## rhombohedral Ca2IrSi (R3m)
LDA results
DOS within ~0.4 eV of E_F: 0.749 states/eV per atom

## orthorhombic La5As4Sb (Immm), neutral As-site vacancy (site 2 of 2), 50-atom cell
r2SCAN results
DOS within ~0.4 eV of E_F: 0.198 states/eV per atom

## La2Rh4Ga3Al (C222)
WC results
DOS within ~0.4 eV of E_F: 0.563 states/eV per atom

## triclinic CoNiV4Se8 (P-1)
r2SCAN results
remark: doubtful: the average over energy may be far from the value at the Fermi level itself, and can even change the other way
DOS within ~0.4 eV of E_F: 0.701 states/eV per atom

## cubic CoPt7 (Fm-3m)
PBEsol+SOC results
DOS within ~0.4 eV of E_F: 1.378 states/eV per atom
highest spin moment of any atom: 2.044 μ_B
maximum absolute site-resolved orbital moment m_orb: 0.048 μ_B

## trigonal PtNi3Cu2Al4 (P3m1)
r2SCAN results
DOS within ~0.4 eV of E_F: 0.468 states/eV per atom

## rhombohedral MnPt2Sn4 (R-3m)
r²SCAN+rVV10 results
DOS within ~0.4 eV of E_F: 0.314 states/eV per atom
DOS spin polarization near E_F: 4.09 %
highest spin moment of any atom: 4.001 μ_B

## rhombohedral Sr5InAl8 (R-3m), Sr-site Ca (18-fold site), 1 in 20
HSE06 results
DOS within ~0.4 eV of E_F: 0.368 states/eV per atom

## TaTiV2Si2 (P4mm)
MS1 results
DOS within ~0.4 eV of E_F: 0.450 states/eV per atom

## tetragonal ScPdIn5 (P4/mmm)
r2SCAN results
DOS within ~0.4 eV of E_F: 0.376 states/eV per atom

## Mg4YAg (Pmma)
r²SCAN+D3(BJ)-ATM results
DOS within ~0.4 eV of E_F: 0.454 states/eV per atom

## cubic Ta15W (Pm-3m)
r2SCAN results
DOS within ~0.4 eV of E_F: 1.203 states/eV per atom